Simulation summary

With ωB97M-V//r²SCAN+rVV10, we obtain for HfI4 adsorbed on a full inhibitor layer of butanethiol (bound by BuSH + OH* → C4H9S* + H2O; 3.3 per nm²) on amorphous HfO2 film surface with an areal OH density of 6.7/nm² (simulation cell cross-section 1.19 nm²) (remark: not checked against measurements; includes a rearrangement of the surface; one patch of a glass that a learned potential made) an energy of molecular adsorption, with negative values meaning bound of -1.56 eV. Calculations on H2 adsorbed on amorphous Si3N4 with 4.3 NH2 and 4.3 NH per nm², carrying the product of Ru(dmbd)(CO)3 → Ru(dmbd)(CO)2* + CO (1.16 nm² cell) with r²SCAN+rVV10 (remark: not checked against measurements; one patch of a glass that a learned potential made; the slab has a lower form) yield an energy of molecular adsorption, with negative values meaning bound of -0.08 eV.